{"compound": "gaseous SiEt2Cl", "system": "name: chlorodiethylsilicon", "method": "binary-encounter-Bethe (BEB) theory on G0W0 levels//ωB97X-D3(BJ)", "remark": "not checked against measurements", "total electron-impact ionization cross section at 10 eV [Å²]": 0.298, "total electron-impact ionization cross section at 12 eV [Å²]": 0.778, "total electron-impact ionization cross section at 15 eV [Å²]": 2.92, "total electron-impact ionization cross section at 20 eV [Å²]": 7.50, "total electron-impact ionization cross section at 30 eV [Å²]": 13.8, "total electron-impact ionization cross section at 50 eV [Å²]": 18.5}
{"compound": "NH2-terminated α-cristobalite SiO2(101) (4.9 NH2/nm²)", "system": "surface Si atom (bonded to 3 O, and to O of the adsorbate; 1.6 Å below the adsorbate-free surface's top heavy atom) beside reacted O3 (split into H2NO (with NH2 from the slab, with no bond to the surface) and O2 (on Si)), adsorbed at an areal density of 0.61/nm²", "method": "PBEsol ΔSCF on r2SCAN+rVV10 geometries", "remark": "its lab check passed, but had no case like this; one of several forms of this termination; the surface is metastable, as it has a lower form; other products may be lower", "core-level Si 2p3/2 binding energy (from the vacuum level of the adsorbate-free surface, calibrated to one measured line) [eV]": 106.87, "core-level Si 2p3/2 binding-energy shift (relative to the substrate's own line) [eV]": 0.08}